Computed values

* tetragonal copper monoxide (CuO) (P4₂/mmc), point defect Cr_{Cu}, 1-in-16 replacement: GGA-PBEsol DOS near EF (about ±0.4 eV) 0.578 states/eV per atom, electron spin polarization in an energy window around EF 2.85 %, cell spin magnetic moment 2.385 μB, max. atomic spin moment ms 2.528 μB
* trigonal Cd₅MgSTe₅ (P3m1), neutral point defect V_{Te} (site 4 of 5), 36-atom cell, chemical potentials of the pure elements: BEEF-vdW (remark: doubtful: it includes the strain energy of another functional's geometry) energy of formation 1.76 eV
* trigonal Be₂MgP₂ (P3̄m1): GW (G0W0 from PBEsol) calculated band gap Eg 1.20 eV
* trigonal NiTiGe (P31m), neutral point defect V_{Ge} (next to 6 Ni and 3 Ti), 27-atom cell, chemical potentials of the pure elements: PET-OMat-S (machine-learned potential) energy of formation 2.07 eV